Computed values

Ta2Se5 in Pm was studied in r2SCAN+rVV10, where its largest atomic magnetic moment equals 0.41 μ_B, its μ_0M_s equals 0.00 T, its abs(P(E_F)) equals 15 % and its energy gain of the FM state over the most stable alternative spin configuration equals -27 meV per magnetic atom.